When a Mo vacancy near the interface of h-BN on monolayer MoS2 (3.1 Å into the monolayer MoS2 from interface 2, at a site bonded to 6 S, Fermi level at the VBM of monolayer MoS2, against bcc Mo) is calculated with r2SCAN+rVV10 (remark: one site in one model; not converged with the cell's size; not checked against measurements), the formation energy (q = -2) is 9.73 eV.